Simulation summary

crystal; space group; case; functional; remark; result
MoCr4Pt; F-43m; Mn substituting for Cr, 1 in 16; BEEF-vdW; -; substitution energy -0.23 eV
Ga5PAs2Sb2; I-4m2; (100) surface, 4.1 Å film; DFT-HSE06; -; E_vac − E_VBM 5.20 eV
tetragonal RuAl2; I4/mmm; Zr_Ru, 1 of 9 replaced; r2SCANh; doubtful: the moment doesn't fit the electron count, so bands are partly filled on this k-mesh; "calculated energy gap between occupied and unoccupied states 0.000 eV; total spin moment ms of the cell 1.249 Bohr magnetons; maximum spin magnetic moment on a single atom 0.488 Bohr magnetons"
trigonal K2SiH6(11-20) slab; -; 10.6 Å thick film; HISS; -; calculated band gap 2.86 eV
Ca2MgPt4Sn3; P-4m2; neutral Sn-on-Ca antisite, 30-atom cell; DFT-PBEsol; -; average DOS within approximately ±0.4 eV of the Fermi level 0.506 states/eV per atom
Cs2PtCl4; P4/mmm; neutral Cl vacancy, 28-atom cell; WC; -; calculated energy gap between occupied and unoccupied states 0.875 eV
ZnGa5O8; I-4m2; neutral Zn-on-Ga antisite (4-fold site), 28-atom cell; DFT-HSE06; -; average DOS within approximately ±0.4 eV of the Fermi level 0.038 states/eV per atom
orthorhombic NbSiC2; Pmn21; -; HISS; -; average DOS within approximately ±0.2 eV of the Fermi level 0.281 states/eV per atom
CsCl-type CoSi; Pm-3m; Au substituting for Co, 1 in 16; WC; -; "average DOS within approximately ±0.4 eV of the Fermi level 0.706 states/eV per atom; DOS spin polarization near EF -29.94 %; total spin moment ms of the cell 6.197 Bohr magnetons; maximum spin magnetic moment on a single atom 0.480 Bohr magnetons"
Cr3Rh4; C2/m; Mn substituting for Cr (next to 5 Cr and 7 Rh), 16.7% Mn; DFT-PBEsol; doubtful; "average DOS within approximately ±0.4 eV of the Fermi level 1.182 states/eV per atom; DOS spin polarization near EF -2.45 %; total spin moment ms of the cell 0.854 Bohr magnetons; maximum spin magnetic moment on a single atom 2.152 Bohr magnetons"
rhombohedral Li2CaAg2As2(10-11) slab; R-3m; 3.7 Å thick film; DFT-r2SCAN; -; calculated band gap 0.00 eV
monoclinic Co2RhPd12; C2/m; -; SevenNet-0 (machine-learned potential); -; ΔHf 0.03 eV/atom